At the r2SCAN+rVV10 level, a nanosheet of Ni3GaTe2 (P63/mmc, #194) (4 layers) shows a workfunction of 4.42 eV.

According to r2SCAN+rVV10, thallium nitrite(10-10) surface (P3121, #152) (6.4 Å film) has a conduction band minimum below the vacuum level of 3.22 eV.

At the r²SCAN level, a neutral titanium vacancy defect (6-fold site) in Ti3InN2 (P63/mmc, #194) (48-atom cell) shows a mean outward relaxation of the nearest neighbours around the defect of 0.073 Å and a max. displacement of host atoms of 0.091 Å.

According to PBEsol, Tl2CdGeS4(100) surface (I-42m, #121) (3.8 Å film) has an ionization potential of 5.62 eV.

At the HSE06 level, a silver atom occupying a cadmium lattice site in Cs4CdZnPb2 (C2/m, #12) (1 in 4) shows an energy of substitution of 0.63 eV.

At the HISS level, CuInSn (F-43m, #216) shows a theoretical band gap Eg of 0.00 eV.

According to PBEsol, a niobium atom occupying a titanium lattice site in TiIrCo4 (F-43m, #216) (25% Nb) has an electronic DOS in a window of about ±0.4 eV centered on the Fermi energy of 1.287 states/eV per atom, a spin polarisation near the Fermi level of -50.14 %, a net magnetic moment of the simulation cell (spin only) of 23.18 Bohr magnetons and a largest single-site spin moment (m_max) of 1.493 Bohr magnetons.

At the rVV10 level, a nanosheet of Sn4GeSe10 (C2/m, #12) (2 layers) shows a conduction band minimum below the vacuum level of 5.77 eV.

According to PBEsol, TaRh5Ga4(110) surface (P4/mmm, #123) (8.3 Å film) has an electronic DOS in a window of about ±0.2 eV centered on the Fermi energy of 0.535 states/eV per atom.

According to AM05, NiCu6Zn (P4/mmm, #123) has an electronic DOS in a window of about ±0.4 eV centered on the Fermi energy of 0.367 states/eV per atom.

According to MACE-MPA-0 (machine-learned potential), a nitrogen atom occupying a phosphorus lattice site (next to 4 Ga) in In2Ga4P5As (R3, #146) (1 in 10) has an energy of substitution of 1.49 eV.

According to PBEsol, Cs4RuO4 (I4/m) (remark: not the ground state) has a CBM effective mass of 4.43 m_0.

At the LDA level, a neutral zinc vacancy defect in RbLiZnSe2 (I-4m2, #119) (25-atom cell) (remark: doubtful: the moment doesn't fit the electron count, so bands are partly filled on this k-mesh) shows a net magnetic moment of the simulation cell (spin only) of 1.178 Bohr magnetons and a largest single-site spin moment (m_max) of 0.065 Bohr magnetons.

At the HSE06 level, a zirconium atom occupying an yttrium lattice site in YScIn2N4 (P21/m, #11) (1 in 4) shows an energy of substitution of 0.90 eV.

At the r²SCAN level, Sb substituting for P in Be2PN3 (Cmc21) (1 in 6) shows a cell length a of 8.559 Å, a unit-cell parameter b of 4.928 Å, a c lattice constant of 4.633 Å, a ⟨dNN⟩ (dopant site, 4-fold coordination) of 1.931 Å and an atomic volume change ΔΩ/Ω0 of 4.263 %.

At the LDA level, Ti substituting for Sn in MgTl2SnS4 (I-42m) (1 in 4) (remark: doubtful: it includes the strain energy of another functional's geometry) shows an energy of substitution of -2.63 eV.